## corundum (alumina), interstitial Ni atom (Ni_{i}), charge +3, spin 1/2, about Ci symmetry, nucleus: O with 4 Al at 1.89 to 2.09 Å and 1 Ni at 1.98 Å, 1.98 Å from the atom with the most spin, mean of 2 alike
HSE06 results
net p spin on the atom (in its PAW sphere): 0.093 electrons